Computed values

compound & symmetry & case & method & remark & result \\
\hline
pyrite-type RuSe$_2$ & - & - & r2SCAN+rVV10 & - & bulk elastic modulus 155 GPa \\
MnInAl$_2$ & I4/mcm & - & r²SCAN & - & net magnetization 0.00 μB/atom \\
YMnNi2Ge2 & P-3m1 & - & r²SCAN & - & V/N 15.7 Å^3/atom \\
BaMn$_2$SbP & Cmcm & - & r²SCAN & - & largest local moment 3.87 μB; μ_0M_s 0.00 T; magnetic energy difference ΔE = E$_{other}$ − E$_{FM}$ (lowest-energy other order) -405.5 meV per magnetic atom \\
LiFe5O4F8 & Cmmm & - & UppASD on a fit to orders in HSE06 & - & Néel temperature used in the spin-dynamics simulation 576 K; maximum spin-wave frequency at 300 K 18.0 THz; highest-energy magnon linewidth at 300 K 1.5 THz \\
SrGa2Sn3 & Pnma & - & r²SCAN & - & calculated density 5.75 g/cm3; signed distance to the hull of all other phases (positive above) 33 meV/atom; cohesive energy E$_c$ 3.19 eV/atom; density of states at the Fermi energy 0.02 per eV per atom \\
Li2Hf2RhPtAlSn & R3m & - & r²SCAN & - & V/N 16.0 Å^3/atom \\
NiSc$_3$O$_6$ & P$\bar{1}$ & - & HSE & the magnetic order is undecided & net magnetization 0.10 μB/atom \\
Co3Si & Fm-3m & (331) surface & r²SCAN & - & vacuum work function 4.88 eV \\
LiMgTi$_4$V$_2$N$_8$ & C222 & - & r²SCAN & - & bulk elastic modulus 248 GPa \\
MnP$_2$O$_7$ & Pa$\bar{3}$ & - & r2SCAN+U & - & calculated direct band gap 2.19 eV \\
Co$_2$Pd$_6$B & P$\bar{3}$m1 & - & r²SCAN & the magnetic order is undecided & net magnetization 0.00 μB/atom \\
MoSi$_2$As$_4$ & P6$_3$/mmc & - & HSE & - & calculated direct band gap 1.05 eV \\
ZrTa$_2$C$_2$ & R3m & - & r²SCAN & - & V/N 13.6 Å^3/atom \\
CrSI & Pmmn & - & r2SCAN+rVV10 & - & modulus of rigidity 23 GPa; Young's modulus 55 GPa \\
Bi$_2$Co$_2$O$_5$ & Pccn & - & r2SCAN+U+rVV10 & - & calculated direct band gap 1.95 eV \\
Sc$_2$S$_5$ & P$\bar{1}$ & - & r2SCAN+rVV10 & - & E$_f$ -1.54 eV/atom \\
BeTiN$_2$ & P3m1 & - & r²SCAN & - & bulk elastic modulus 238 GPa \\
orthorhombic Mn2B & Fddd & - & r²SCAN & - & net magnetization 0.00 μB/atom \\
Ag$_2$HfSiO$_5$ & Pnma & - & r²SCAN & - & E$_f$ -2.31 eV/atom \\
InSe & I4$_1$/a & (101) surface plane & r2SCAN+rVV10 & - & surface formation energy 0.19 J m⁻² \\
Bi$_4$O$_5$S & Cc & - & r2SCAN+rVV10 & - & net magnetization 0.00 μB/atom \\
BiGeS4 & P21212 & - & r²SCAN & - & E$_f$ -0.35 eV/atom \\
CoSnF$_4$ & P2$_1$/c & - & r2SCAN+U+rVV10 & - & calculated density 5.05 g/cm3; signed distance to the hull of all other phases (positive above) 7 meV/atom \\